Calculated properties

| crystal | case | theory | remark | isotropic ⁴³Ca hyperfine coupling a [MHz] | axial ⁴³Ca hyperfine coupling b (A∥ = a + 2b) [MHz] |
|---|---|---|---|---|---|
| 2H-AlN | Ca-for-Al substitution complexed with a B-for-Al substitution, charge 0, spin 1/2, about Cs symmetry, nucleus: Ca with 4 N at 2.19 to 2.26 Å, part of the defect, 3.0 Å from the atom with the most spin | r²SCAN on HSE06 geometries | the isotropic part lacks core polarization | 0.34 | -0.27 |